Rb2NaRhF6 (Fm-3m), (110) surface, 12.0 Å film
functional: HSE06
surface energy: 0.44 J m-2